Task: estimate the mTASK result for Bi2YInO6 in Pc (+2.4% equibiaxial strain in (001)).
Answer: calculated band gap 4.3 eV

Q: What does MN15 give for SnCd2HgS4 in I-42m?
A: The calculated band gap is 3.1 eV.

Task: estimate the HSE06 result for Sn6SSeTe4 in Cm.
Answer: calculated band gap 0.3 eV

Task: estimate the r²SCAN+D3(BJ) result for Pd2GeS6 in C2/m.
Answer: calculated band gap 0.6 eV

Q: What does HSE06 give for K2ScAlF4Cl4 in I4/mmm?
A: The calculated band gap is 6.1 eV.

Task: estimate the LDA result for ordered Ge0.5Sn0.5S0.5Te0.5 in P4/mmm (P = 2 GPa).
Answer: calculated band gap 0.0 eV

Q: What does HSE06 give for Ru2CoSi in F-43m?
A: The calculated band gap is 0.0 eV.

Task: estimate the PBEsol result for MgGa2O4 in Pnma (+1.12% shear deformation between [100] and [010]).
Answer: calculated band gap 3.0 eV

Task: estimate the HSE12s result for TaTi3Bi2P2 in P3m1.
Answer: calculated band gap 0.0 eV

Task: estimate the GW (G₀W₀@r²SCAN) result for SrCu2SiS4 in I-4.
Answer: calculated band gap 2.2 eV
In the lab, SrCu2SiS4 (trigonal) shows a band gap of 3.4 eV.

Task: estimate the HSE06 result for LaLuV2O8 in I-4m2 (-0.8% biaxial strain in the (100) plane).
Answer: calculated band gap 4.5 eV

Q: What does PBEsol give for NiRhPdGa in F-43m (-2% biaxial strain in the (001) plane)?
A: The calculated band gap is 0.0 eV.

Task: estimate the PBEsol result for Sc5Sb4S in Immm (under uniaxial strain of -2.4% in the [010] direction, other dimensions fixed).
Answer: calculated band gap 0.0 eV

Q: What does HSE06 give for Ba2MnWO6 in Fm-3m (P = 10 GPa)?
A: The calculated band gap is 1.9 eV.

Q: What does HSE06 give for Ba2Sc2O5 in P4/mmm?
A: The calculated band gap is 3.0 eV.

Task: estimate the r2SCAN result for Fe7Mn3 in P3m1 (+4.5% shear deformation between [0001] and [11-20]).
Answer: calculated band gap 0.0 eV